First-principles data

ZnNi₃Hf₄ (space group P4/mmm, no. 123) / HSE06 / theoretical energy band gap 0.00 eV
NiPt (space group R-3m, no. 166), AFM, alternating (11-20) planes / PBEsol / crystal density 16.29 g cm⁻³ / mean nearest-neighbour (NN) spacing 2.593 angstrom
LiC₂S₂ (space group C2/m, no. 12) / r2SCAN (remark: doubtful) / electron band mass 0.80 m_e
BiCs₂F₆ (space group Fm-3m, no. 225) / r2SCAN+rVV10 (remark: doubtful: it includes the strain energy of another functional's geometry) / E_form -2.65 eV/atom